DFT results

AMSET without the carriers' screening of phonons (r2SCAN's bands fitted to HSE06's, with spin-orbit coupling) run on WO3 [Pbcm] finished: Fröhlich scattering fraction for electrons in the impurity-free crystal at 900 K = 87 %, ratio of the maximum n-type power factor along the best axis to the worst-axis power factor at the same carrier concentration (AMSET, 900 K) = 4.0, peak n-type thermoelectric power factor S²σ at 900 K along the most favorable axis, from AMSET = 14.9 μW/(cm K²), electrical conductivity σ calculated with AMSET for 10¹⁹ cm⁻³ electron doping at 900 K = 17 S/cm, μe (n = 10¹⁹ cm⁻³, 900 K, AMSET) = 10 cm2/V·s
Boltzmann equation in r2SCAN run on trigonal CaMg2H6 [P-31m], temperature: 300 finished: avg. lattice thermal conductivity (LTC) at 300 K with the r2SCAN meta-GGA = 8.7 W/(m·K), worst-direction phonon thermal conductivity kph at 300 K (Boltzmann transport, r2SCAN) = 8.58 W/(m·K), max/min LTC anisotropy at 300 K (DFT-r2SCAN + BTE) = 1.02, r2SCAN Boltzmann-equation mean phonon linewidth relative to frequency at 300 K = 1.68 %, relative coherence contribution to the lattice thermal conductivity at 300 K (BTE, r2SCAN) = 3.02 %
r2SCAN+rVV10 run on monoclinic MnAlSi [C2/c] finished: E_form = -0.24 eV atom⁻¹
r2SCAN+rVV10 run on orthorhombic NaGaSb4 [Pnma], temperature: 300 finished: lattice thermal conductivity along the most conductive direction at 300 K (BTE, r2SCAN) = 1.46 W/(m·K), isotopically pure average lattice thermal conductivity at 300 K (r2SCAN, BTE) = 0.81 W/(m·K), relative weight of four-phonon processes in the scattering of heat-conducting phonons at 300 K (r2SCAN Boltzmann transport) = 16.7 %, mean free path above which phonons carry half of the heat at 300 K (Boltzmann transport, r²SCAN) = 8.4 nm, lattice thermal conductivity κa at 300 K from r2SCAN BTE calculations = 0.48 W/(m·K), component of the lattice thermal conductivity tensor along b at 300 K (DFT-r2SCAN, BTE) = 1.46 W/(m·K)
DFT-PBEsol run on cubic PaRe2Ge [Fm-3m] finished: E_form = 0.23 eV atom⁻¹
DFT-PBEsol run on ZnSc4Ge3O4 [P-4m2] finished: bulk modulus = 103 GPa
ensemble Monte Carlo (on r2SCAN's valleys corrected by HSE06) run on monoclinic AgCuIn2S4 [Pc], bands: hse06, direction: fastest, kelvin: 300, field: 100, length: 50 finished: mean electron velocity over the first 50 nm of travel (E = 100 kV/cm) = 3.35 10⁷ cm/s, electron drift mobility in the field direction from Monte Carlo simulation = 1300 cm2/V·s
DFT-r2SCAN run on cubic Zn4B6O12Se [I-43m], (310) face (remark: may be polar) finished: surface energy per unit area = 1.31 J m-2
phonons at Γ and the response to a field (r2SCAN) run on stannite-type Cu2HgGeS4 finished: static dielectric constant used in AMSET = 15.3, effective PO phonon energy ħω_PO = 20 meV
DFT-r2SCAN run on tetragonal V3B4 [P42/nmc] finished: electron-phonon resistivity at 300 K = 14.0 μΩ-cm
PBE0 run on orthorhombic CsReO4 [Pnma] (remark: without LO-TO splitting) finished: highest phonon wavenumber at q = 0 (without LO–TO splitting) = 1031 1/cm
HSE06, on the structure from r2SCANh, of the electrons alone, at long wavelengths run on rhombohedral AlRe3O12 [R3c] finished: HSE06 refractive index = 1.614, HSE06 birefringence = 0.030
r2SCAN+rVV10 run on hexagonal BaHg2Te3 [P-62m] finished: E_form = -0.69 eV atom⁻¹
r2SCAN+rVV10 run on hexagonal Sc3PbBiTe [P63mc], (20-21) face finished: surface energy per unit area = 1.01 J m-2
DFT-r2SCAN run on tetragonal BaSr8La3O12 [P4/mmm] finished: photon-energy span of the optically clear window above the lowest-lying plasmon mode = 0.21 eV, width of the hyperbolic energy window = 0.00 eV, C* (CIE L*C*h) = 23, L* = 30, colour coordinate a* = -2, colour coordinate b* = 23
r2SCAN+rVV10 run on cubic perovskite BaMoO3 [Pm-3m] finished: bulk modulus = 190 GPa